Computed values

DFT (r2SCAN) run on eta-carbide-type W3Co3N finished: W–N nearest-neighbor distance = 2.11 Å, closest Co–Co contact distance = 2.36 Å
DFT (r2SCAN) run on BaCo2B2 (I4/mmm) finished: Co–B nearest-neighbor distance = 1.95 Å, Ba–B nearest-neighbor distance = 3.32 Å
r2SCAN+rVV10 run on C14H10O5 (P-1, no. 2) finished: H–O nearest-neighbor distance = 0.98 Å, C–H nearest-neighbor distance = 1.08 Å, C–O nearest-neighbor distance = 1.26 Å, closest C–C contact distance = 1.38 Å
r2SCAN+rVV10 run on C8H7BrO4 (P21/c, no. 14) finished: C–H nearest-neighbor distance = 1.08 Å, C–O nearest-neighbor distance = 1.20 Å, closest C–C contact distance = 1.35 Å, C–Br nearest-neighbor distance = 1.85 Å
r2SCAN+U run on FeCO3 (C2/c) finished: C–O nearest-neighbor distance = 1.28 Å, Fe–O nearest-neighbor distance = 2.12 Å
DFT (r2SCAN) run on GdMnFeSi2 (I-4m2) finished: Fe–Si nearest-neighbor distance = 2.41 Å, Mn–Si nearest-neighbor distance = 2.41 Å, Gd–Si nearest-neighbor distance = 3.04 Å
DFT (r2SCAN) run on Y8Ni2Ru (C2/m, no. 12) finished: Y–Ni nearest-neighbor distance = 2.64 Å, Y–Ru nearest-neighbor distance = 2.91 Å
DFT (r2SCAN) run on Ca2Rh5AgSi2 (P4/mbm, no. 127) finished: Rh–Si nearest-neighbor distance = 2.34 Å, Ca–Si nearest-neighbor distance = 2.81 Å, Rh–Ag nearest-neighbor distance = 2.81 Å
DFT (r2SCAN) run on In2GaSn3 (C2/m, no. 12) finished: Ga–Sn nearest-neighbor distance = 2.83 Å, In–Sn nearest-neighbor distance = 2.99 Å
DFT (r2SCAN) run on CsPbScF6 (P312, no. 149) finished: Sc–F nearest-neighbor distance = 2.03 Å, Pb–F nearest-neighbor distance = 2.45 Å, Cs–F nearest-neighbor distance = 3.04 Å
r2SCAN+rVV10 run on Rh2S2IBr (Cm, no. 8) finished: Rh–S nearest-neighbor distance = 2.28 Å, Rh–Br nearest-neighbor distance = 2.64 Å, Rh–I nearest-neighbor distance = 2.73 Å
r2SCAN+U run on Ba2LaFe3O9 (P-3m1, no. 164) finished: Fe–O nearest-neighbor distance = 1.93 Å, La–O nearest-neighbor distance = 2.69 Å, Ba–O nearest-neighbor distance = 2.79 Å
DFT (r2SCAN) run on Li4Pd2TlGe (P-4m2, no. 115) finished: Li–Pd nearest-neighbor distance = 2.57 Å, Pd–Ge nearest-neighbor distance = 2.57 Å, closest Li–Li contact distance = 2.62 Å, Li–Tl nearest-neighbor distance = 2.78 Å
DFT (r2SCAN) run on Y3Au4Al4 (Immm) finished: Au–Al nearest-neighbor distance = 2.56 Å, Y–Au nearest-neighbor distance = 3.13 Å
DFT (r2SCAN) run on LaAl2Ge2 (I4/mmm, no. 139) finished: Al–Ge nearest-neighbor distance = 2.58 Å, La–Ge nearest-neighbor distance = 3.26 Å
DFT (r2SCAN) run on SrLaAuGe (F-43m, no. 216) finished: La–Au nearest-neighbor distance = 3.28 Å, Sr–Au nearest-neighbor distance = 3.28 Å, Sr–Ge nearest-neighbor distance = 3.28 Å
DFT (r2SCAN) run on Mg2Rh3Ga (Cmmm, no. 65) finished: Rh–Ga nearest-neighbor distance = 2.56 Å, Mg–Rh nearest-neighbor distance = 2.65 Å
r2SCAN+rVV10 run on K3Nd3PaS8 (R-3m) finished: Pa–S nearest-neighbor distance = 2.75 Å, Nd–S nearest-neighbor distance = 2.85 Å, K–S nearest-neighbor distance = 3.21 Å
DFT (r2SCAN) run on ScHfPd4 (C2/m) finished: Hf–Pd nearest-neighbor distance = 2.77 Å, Sc–Pd nearest-neighbor distance = 2.79 Å
r2SCAN+rVV10 run on NaTl3Th2Se6 (C2/m, no. 12) finished: Th–Se nearest-neighbor distance = 2.75 Å, Na–Se nearest-neighbor distance = 3.01 Å, Tl–Se nearest-neighbor distance = 3.20 Å
DFT (r2SCAN) run on Sr5Zn (C2/m, no. 12) finished: Sr–Zn nearest-neighbor distance = 3.31 Å, closest Sr–Sr contact distance = 3.89 Å
DFT (r2SCAN) run on AlSiO3(OH) (P21/c, no. 14) finished: H–O nearest-neighbor distance = 1.00 Å, Si–O nearest-neighbor distance = 1.72 Å, Al–O nearest-neighbor distance = 1.87 Å
r2SCAN+rVV10 run on Ag3Pd3Te8 (R-3m, no. 166) finished: Pd–Te nearest-neighbor distance = 2.70 Å, Ag–Te nearest-neighbor distance = 2.72 Å
r2SCAN+rVV10 run on CsLiTeBr6 (P312, no. 149) finished: Li–Br nearest-neighbor distance = 2.71 Å, Te–Br nearest-neighbor distance = 2.72 Å, Cs–Br nearest-neighbor distance = 3.56 Å
DFT (r2SCAN) run on CeMnSi2 (Cmcm, no. 63) finished: closest Si–Si contact distance = 2.36 Å, Mn–Si nearest-neighbor distance = 2.48 Å, Ce–Si nearest-neighbor distance = 3.11 Å
DFT (r2SCAN) run on KLiRu2O8 (C2/m, no. 12) finished: Ru–O nearest-neighbor distance = 1.71 Å, Li–O nearest-neighbor distance = 2.02 Å, K–O nearest-neighbor distance = 2.76 Å
r2SCAN+rVV10 run on RbLi2NbS4 (I-42m, no. 121) finished: Nb–S nearest-neighbor distance = 2.28 Å, Li–S nearest-neighbor distance = 2.57 Å, Rb–S nearest-neighbor distance = 3.22 Å
DFT (r2SCAN) run on Sr2MgGeN (P4/mmm, no. 123) finished: Mg–N nearest-neighbor distance = 2.03 Å, Sr–N nearest-neighbor distance = 2.68 Å, Sr–Ge nearest-neighbor distance = 3.36 Å
DFT (r2SCAN) run on CuMn3Cr8S16 (R3m, no. 160) finished: Cu–S nearest-neighbor distance = 2.30 Å, Mn–S nearest-neighbor distance = 2.35 Å, Cr–S nearest-neighbor distance = 2.40 Å
r2SCAN+rVV10 run on Sr4Te3I2 (C2/m) finished: Sr–Te nearest-neighbor distance = 3.23 Å, Sr–I nearest-neighbor distance = 3.34 Å
DFT (r2SCAN) run on CsNaCd3O4 (Cm, no. 8) finished: Cd–O nearest-neighbor distance = 2.11 Å, Na–O nearest-neighbor distance = 2.26 Å, Cs–O nearest-neighbor distance = 3.19 Å
r2SCAN+rVV10 run on Li2Pb3USe6 (C2/m) finished: U–Se nearest-neighbor distance = 2.82 Å, Li–Se nearest-neighbor distance = 2.84 Å, Pb–Se nearest-neighbor distance = 3.00 Å